First-principles data

Crystal  Case  Functional  Remark  Quadrupole coupling C_Q of ¹⁷O [MHz]  Field-gradient asymmetry η
amorphous InGaZnO$_4$ quenched at 270 K/ps  O atom (bonded to 1 Ga and 2 Zn; 3.12 Å from the defect) at interstitial H (charge -1; as H on metal; nearest metals Ga at 1.8 Å, Zn at 1.8 Å, Zn at 2.0 Å, Ga at 2.7 Å and In at 3.5 Å)  DFT-r2SCAN  such values missed their lab check; a learned potential made the glass; usually not the lowest form at this charge  5.41  0.46